Computed values

formula	symmetry	system	functional	remark	result
single titanium atom adsorbed on a suspended InSe monolayer	-	-	rev-vdW-DF2	such values missed their lab check	transition level ε(2+/+) measured from the VBM -0.42 eV; transition level ε(2+/+) measured down from the CBM 1.89 eV; vacuum-referenced (+2/+1) charge transition level -6.58 eV; transition level ε(+/0) measured from the VBM 0.61 eV; transition level ε(+/0) measured down from the CBM 0.85 eV; vacuum-referenced (+1/0) charge transition level -5.55 eV
gas-phase dissociation Si(SiMe3)Cl2 → SiCl2 + SiMe3	-	-	CCSD(T)//ωB97X-D3(BJ)	not checked against measurements	bond dissociation energy at 0 K 1.76 eV
diffusion of the Si vacancy along the coincidence interface of Si-terminated NiSi2(111) with Si-terminated 3C-SiC(111)	-	matched at 9:13 surface cells, rotated by 13.9°, SiC strained by 2.9% and 2.9%	DFT-r2SCAN	this method missed its lab check; an idealized interface	migration activation energy Ea,m parallel to [-101] 1.37 eV; migration activation energy Ea,m parallel to [1-21] 1.37 eV; excess migration barrier over bulk for the easiest direction -0.01 eV; migration barrier in the easiest direction minus the bulk's, plus the segregation energy 0.30 eV
polar orthorhombic (Pca21) Hf0.5Zr0.5O2 with Ti on 6.25% of the cation sites	-	(001) film at -2% biaxial strain, one quasi-random Hf15Zr15Ti2O64 cell, single domain, axis 1 the long one and 3 along the polarization as counted from fluorite	DFT (LDA)	not checked against measurements	d33,f along the film normal -2.36 pm/V
AlN with dual cation substitution by Zn (25%) and Hf (25%) in the layered-hexagonal (h-BN-type) phase, layers held planar	-	stress-free, one quasi-random Al24Zn12Hf12N48 cell	DFT-r2SCAN	not checked against measurements	a-axis lattice constant 3.452 Å; c 4.399 Å
adsorbed Al(N(CH3)2)(C2H5)2 on the Al-terminated (110) facet of Al3Ti	-	-	rev-vdW-DF2	this method missed its lab check on binding energies; some starts fell apart, so it may be short-lived	harmonic-oscillator adsorption free energy at 10 Pa, 200 °C -0.34 eV; harmonic-oscillator adsorption free energy at 10 Pa, 300 °C -0.04 eV; harmonic-oscillator adsorption free energy at 10 Pa, 400 °C 0.27 eV
WSi2	I4/mmm	(001) surface, outer planes as cut: W/Si/Si/W at depths of 0.0/1.3/2.6/3.9 Å, axes: 3.2 × 3.2 × 7.9 Å	RPBE//rev-vdW-DF2	not checked against measurements	E_surf (at mid-range chemical potentials) 4.11 J/m2
α-quartz SiO2	P3221	C on O's site next to interstitial Li, charge 0, C1 symmetry	HSE06 at r2SCAN's lattice	further local modes may be missing	average C–Si bond length over 3 bonds to the defect C 1.840 Å
a-In–Ga–Zn–O with cation ratio In:Ga:Zn = 2:1:1	-	In atom (bonded to 4 O and 1 H; to 5 O without the defect; 1.93 Å from the defect) at interstitial H (charge -1; as H on metal; nearest metals In at 1.9 Å, In at 1.9 Å, In at 2.9 Å, Zn at 3.3 Å and Ga at 3.4 Å)	LAK on r2SCAN geometries	such values missed their lab check, which had only other elements; a learned potential made the glass; usually not the lowest form at this charge	¹¹⁵In NMR quadrupolar coupling parameter C_Q 219 MHz
In-Ga-O in the amorphous phase (In:Ga at. ratio 2:1)	-	In atom (bonded to 5 O at 2.09 to 2.27 Å), defect-free, quenched sample 1	r2SCAN with semicore states	such values missed their lab check, which had only other elements; a learned potential made the glass	¹¹⁵In NMR quadrupolar coupling parameter C_Q 262 MHz
cubic gallium(III) arsenide	-	diffusion of As-site N via As vacancies, path: the lowest for long-range travel, charge +1	DD-r2SCAN	-	migration barrier 2.77 eV
V_O defect in the interface region of Al2O3 on GaN(0001)	-	3.1 Å into the amorphous Al2O3 from interface 1, the Ga face, (0001), of GaN against Al2O3, at a site bonded to 3 Al	HISS	one site in one model; not converged with the cell's size; a lower structure may be missing; the same calculation in HSE06 missed its lab check	defect transition level (+2/0) above EV of GaN 3.18 eV